When BaIn2Ge2 (P-3m1) is calculated with DFT-PBEsol, the V/N is 27.6 Å³ per atom. When the (10-13) surface of NdHf2N3 (P-3m1) is calculated with DFT-r2SCAN, the surface formation energy is 1.62 J/m^2. We ran Meep, on r2SCAN on V6Ni16Si7 (Fm-3m) and found that its 365 nm extinction ratio as a wire-grid polarizer is 28.1 dB and its wire-grid transmittance T at λ = 365 nm is 67 %. When cubic Fe1 Mg3 O4 (No. 221) is calculated with r2SCAN+U, the calculated density is 4.18 g cm⁻³ and the energy above the convex hull of competing phases is 19 meV per atom. We ran DFT-r2SCAN on orthorhombic Cu2 S2 Si1 Te2 Zn1 (No. 42) and found that its κL along a at room temperature (BTE, r2SCAN) is 5.24 W/m·K, its b-axis lattice thermal conductivity at room temperature from the Boltzmann transport equation with r2SCAN is 5.58 W/m·K, its c-axis phonon thermal conductivity κph at room temperature (Boltzmann transport equation, r²SCAN meta-GGA) is 4.31 W/m·K, its thermal-conductivity-weighted median phonon mean free path at room temperature from r2SCAN BTE calculations is 88.8 nm, its lattice contribution to the thermal conductivity at room temperature (directional average, single isotope per element, r2SCAN + BTE) is 5.13 W/m·K and its r2SCAN BTE 4ph share of heat-carrying phonon scattering at room temperature is 14.8 %. When monoclinic Ag1 Rh1 S2 (No. 11) is calculated with DFT-r2SCAN, the calculated density is 5.90 g cm⁻³, the energy above the convex hull of competing phases is -28 meV per atom and the cohesive energy Ec is 4.02 eV per atom. We ran PBEsol, with HSE06's band energies on cubic Cd4 O1 S3 (No. 215) and found that its hole momentum relaxation time is 16 fs, its μp along the axis of maximum hole mobility, from full matrix elements is 24 cm²/Vs, its magnitude of the thermoelectric power α for hole doping of 10¹⁸ cm⁻³ within that model is 570 μV/K, its HSE06 valence-band density-of-states mass is 2.14 mₑ, its μ(m*_DOS/m0)^(3/2) for electrons is 42 cm²/Vs and its p-type weighted mobility μp(md*/m0)^(3/2) is 74 cm²/Vs. We ran r2SCAN+U on rhombohedral Mn1 Na2 O6 Te1 (No. 146) and found that its formation enthalpy is -1.76 eV per atom. We ran DFT-r2SCAN on rhombohedral Ce3 O6 V1 (No. 148) (remark: without scattering by electrons or spins) and found that its κL along a at room temperature (BTE, r2SCAN) is 5.66 W/m·K, its b-axis lattice thermal conductivity at room temperature from the Boltzmann transport equation with r2SCAN is 5.66 W/m·K, its c-axis phonon thermal conductivity κph at room temperature (Boltzmann transport equation, r²SCAN meta-GGA) is 4.20 W/m·K, its lattice contribution to the thermal conductivity at room temperature (directional average, single isotope per element, r2SCAN + BTE) is 5.18 W/m·K and its κL along the highest-κ direction at room temperature (r2SCAN, BTE) is 5.66 W/m·K. We ran DFT-r2SCAN on LiNi4Zn8 (I4/mmm) and found that its theoretical bandgap energy is 0.00 eV. When V6O13 (C2/m) is calculated with DFT-r2SCAN, the formation enthalpy is -2.59 eV per atom. When it is measured, the formation enthalpy is -4455 kJ/mol. We ran rev-vdW-DF2 on 2H-niobium ditelluride and found that its calculated density is 7.18 g cm⁻³, its energy above the convex hull of competing phases is 32 meV per atom and its total density of states (TDOS) at EF is 1.17 per eV per atom. Experiment gives NbTe2 (C2/m) a density of 7.6 g/cm³.